DFT results

HfSnS4 (space group P-3m1); rev-vdW-DF2; average volume per atom: 23 Å^3/atom